Simulation summary

Crystal	Space group	System	Functional	Remark	Result
SnW4S10	Cm	sheet, 2-layer-thick film	rev-vdW-DF2	-	work function 5.61 eV
LiSbO3	R-3c	(11-20) surface, 5.2 Å film	MGGAC	-	electron affinity 5.26 eV
CaCrMnP2	I-4m2	-	AM05	-	density of states within about 0.4 eV of the Fermi level 0.720 states/eV per atom; spin polarisation near the Fermi level -2.30 %; largest spin moment on one atom 1.501 μB
Mg2ScNbO6	R3	Hf substituting for Nb, 1 in 4	GGA-PBEsol	-	calculated widest gap near the Fermi level 3.794 eV; calculated gap between filled and empty levels 0.000 eV
Al2GaInO6	R-3	Ti substituting for In, substituted fraction x = 1/4	r²SCAN+rVV10	doubtful: the run may have ended in a false, metastable or unconverged electronic or spin state	substitution energy -2.98 eV
GaRu4Ti5	P4/mmm	-	GGA-PBEsol	-	elastic constant C44 97.01 GPa; Poisson's ratio (Hill average) 0.293; longitudinal speed of sound in a polycrystal 6.358 km/s; transverse speed of sound in a polycrystal 3.441 km/s; elastic Debye temperature 470.6 K
Y8GeP3Se4	R-3m	Cl substituting for P, substituted fraction x = 1/6	r²SCAN	-	substitution energy 0.95 eV
Zn3CdS2Se2	P-4m2	Te substituting for S, substituted fraction x = 1/8	HSE06	-	calculated widest gap near the Fermi level 2.119 eV; calculated gap between filled and empty levels 2.119 eV
Ni3Sn-type InNi3	-	(10-10)-oriented surface, slab thickness = 4.6 Å	GGA-PBEsol	-	net magnetic moment 0.24 μB per atom
SnHgTl2Te4	I-42m	(100)-oriented surface, slab thickness = 16.8 Å	r²SCAN	-	calculated smallest direct gap 1.021 eV
TaNi5	C2/m	(110) surface, 12.8 Å film	r²SCAN+rVV10	-	surface energy 3.12 J/m²
Mg2GeO4	Pbam	(010) surface, 18.0 Å film	HSE06	-	mean distance to the nearest neighbour 1.918 Å; distance between the film's outermost nuclei 16.97 Å; shortest distance between two atoms 1.819 Å
Sb3Te2	R-3m	(10-11) surface, 10.9 Å film	HSE12	doubtful: it includes the strain energy of another functional's geometry	surface energy 0.21 J/m²
PdF4	Fdd2	(100)-oriented surface, slab thickness = 11.5 Å	HSE06	-	electron affinity 8.55 eV
CuCo	R-3m	(11-20)-oriented surface, slab thickness = 5.0 Å	GGA-PBEsol	-	net magnetic moment 0.87 μB per atom
MgLiBN2	I-4m2	neutral Mg self-interstitial, 45 atoms per supercell, pure elements as reference	LDA	doubtful: it includes the strain energy of another functional's geometry	formation energy 2.09 eV
SnCuCa	P31m	neutral Sn-site vacancy, 27 atoms per supercell, pure elements as reference	r²SCAN+SOC	doubtful: it includes the strain energy of another functional's geometry	formation energy 1.80 eV
Ag4TiSe4	I-42m	Hf substituting for Ti, 1 in 4	GW (G0W0@r²SCAN)	-	calculated widest gap near the Fermi level 1.603 eV; calculated gap between filled and empty levels 1.603 eV
Al3Zn2La2	Cmcm	-	SevenNet-0 (machine-learned potential)	-	shear modulus (Hill average) 18.04 GPa; Young's modulus (Hill average) 49.13 GPa; Poisson's ratio (Hill average) 0.362
LaCu2SnSb	P4/nmm	(110) surface, 6.6 Å film	BEEF-vdW	doubtful: it includes the strain energy of another functional's geometry	surface energy 0.82 J/m²
HfFe2Ge	Fm-3m	(110) surface, 12.5 Å film	r²SCAN	doubtful: the run may have ended in a false, metastable or unconverged electronic or spin state	work function 3.99 eV
NbYN2O	Ima2	-	GGA-PBEsol	-	volume 12.3 Å³ per atom
NbZn7Se8	Cm	close pair	GGA-PBEsol	-	calculated gap between filled and empty levels 0.000 eV
Ti3B4	Immm	Br substituting for B (3-fold site), 25% Br	r²SCAN	-	mean distance from the doped site to its 3 nearest neighbours 2.626 Å; change in volume per atom 39.51 %
VNbO4	Cmm2	-	PBEsol+DMFT	-	largest lasting moment of a d shell in the paramagnet 1.919 μB; largest instantaneous moment of a d shell 2.164 μB
Ca2Ir3ZnGa4	P-4m2	neutral C interstitial, 30-atom cell, from the pure elements	GGA-PBEsol	-	formation energy 1.61 eV
Ba3GeO	I4/mcm	-	GGA-PBEsol	-	formation energy -1.37 eV per atom
ZnCu2GeTe4	I-42m	Ti substituting for Zn, substituted fraction x = 1/4	SevenNet-l3i5 (machine-learned potential)	-	substitution energy -0.10 eV
WNb3SeTe7	Cm	Ta substituting for Nb (site 2 of 3), substituted fraction x = 1/9	rVV10	-	density of states within about 0.4 eV of the Fermi level 0.651 states/eV per atom
Al3NiSc3Si2	P-62m	(10-10)-oriented surface, slab thickness = 17.0 Å	HISS	-	density of states within about 0.2 eV of the Fermi level 0.293 states/eV per atom
Au4Fe	I4/mmm	-	GGA-PBEsol	-	volume 16.0 Å³ per atom
CrCuBaAs2	I-4m2	-	r²SCAN	doubtful: it includes the strain energy of another functional's geometry	formation energy -0.70 eV per atom